Computed values

Task: estimate the harmonic transition-state theory on optB88-vdW//rev-vdW-DF2 result for RuH$_2$(PF$_3$)$_3$* → RuH(PF$_3$)$_3$* + H* on Al/Ru-terminated RuAl(110) (remark: the same calculation in rev-vdW-DF2 missed its lab check on barriers).
Answer: log10(k$_1$/s⁻¹), forward step, T = 200 °C 13.0, log10(k$_1$/s⁻¹), forward step, T = 300 °C 13.1, log10(k$_1$/s⁻¹), forward step, T = 400 °C 13.1 and log10 of the reverse rate coefficient in s⁻¹ per surface site at 300 °C, for unit coverages of the reacting species 10.6